DFT results

formula; symmetry; theory; calculated gap of one spin [eV]
CoSeS; #198; HSE06; 2.40